Simulation summary

| Compound | Space group | Functional | Result |
|---|---|---|---|
| rhombohedral GaCoNa2O4 | R-3m | r2SCAN+U | electron mass (in the ab plane) 1.5 m_e |
| rhombohedral TmEr3Li4S8 | R-3m | r2SCAN | electron mass (in the ab plane) 0.46 m_e; electron mass (along c) 0.58 m_e |
| monoclinic AlN2H6Br3 | C2/m | r2SCAN+rVV10 | electron mass (at 4° from the normal to the bc plane) 0.32 m_e; electron mass (along b) 0.35 m_e; electron mass (at 4° from c) 0.58 m_e |
| Ag5Bi2F12 | C2/m | r2SCAN | electron mass (at 4° from [10−1]) 4.2 m_e; electron mass (along b) 6.5 m_e; electron mass (at 4° from [101]) 29 m_e |
| orthorhombic CuYBaTe3 | Cmcm | r2SCAN+rVV10 | electron mass (along a) 0.29 m_e; electron mass (along b) 0.79 m_e; electron mass (along c) 0.83 m_e |
| orthorhombic CrB2O6 | Ibam | r2SCAN | electron mass (along c) 3.0 m_e; electron mass (along a) 6.5 m_e; electron mass (along b) 43 m_e |
| orthorhombic LiCsSiAs2 | Cmme | r2SCAN+rVV10 | electron mass (along c) 0.39 m_e; electron mass (along a) 0.54 m_e; electron mass (along b) 0.87 m_e |
| monoclinic Au2ZnF8 | C2/m | r2SCAN+rVV10 | electron mass (along b) 0.63 m_e; electron mass (along a) 1.3 m_e; electron mass (normal to the ab plane) 48 m_e |